orthorhombic In2LaPt (Cmcm, #63); r2SCAN meta-GGA; average Bader charge of La: 1.48 e; average Bader charge of Pt: -1.57 e; average Bader charge of In: 0.05 e
orthorhombic CNbSc (Pmmn, #59); r2SCAN meta-GGA; C11: 283 GPa; C12: 79.3 GPa; C13: 62.6 GPa; C22: 422 GPa; C23: 64.1 GPa; C33: 136 GPa
rhombohedral Nb2Se2Te4W (R3m, #160); r²SCAN+rVV10; W–Se nearest-neighbor distance: 2.59 Å; Nb–Te nearest-neighbor distance: 2.78 Å
Ba2In2O5 (I-42m); r2SCAN meta-GGA; dE_g/dP: 29.5 meV/GPa; calculated volume deformation potential of the band gap a_V: -2.87 eV; calculated direct band gap deformation potential ∂E_g,dir/∂ln V: -1.79 eV; B: 97.3 GPa